Calculated properties

Formula  Symmetry  System  Theory  Median phonon MFP for thermal transport [nm]  Median velocity of the phonons responsible for heat conduction [km s⁻¹]  Median lifetime of heat-carrying phonons [ps]
CoPt3O8  R-3m  at 300 K  r2SCAN+rVV10  220  3.7  46
cadmium sulfide  #160  calculated at 300 K  r2SCAN+rVV10  110  1.8  61
Mg3Ti2O7  #36  calculated at 300 K  r²SCAN  22  4.2  5.3
T′-praseodymium cuprate  -  calculated at 600 K  r²SCAN  5.0  3.1  2.3
monoclinic ferric arsenate  #14  calculated at 600 K  r2SCAN+U  12  2.8  3.6
Ni2PtS6  #12  calculated at 300 K  r2SCAN+rVV10  140  3.0  43
NiMnO2(OH)  Cmc21  at 300 K  r2SCAN+U  41  3.6  11
Ca2MnN3  P-1  at 600 K  r²SCAN  7.2  3.6  1.8
LiMnPO4  Cmcm  at 600 K  r2SCAN+U  8.0  3.4  2.1
ZnNi2O4  #88  calculated at 600 K  r2SCAN+U  40  3.6  9.3
betaII-lithium iron silicate  -  calculated at 300 K  r2SCAN+U  60  3.5  14
Na2AgP2O7  #15  calculated at 300 K  r²SCAN  13  2.2  5.3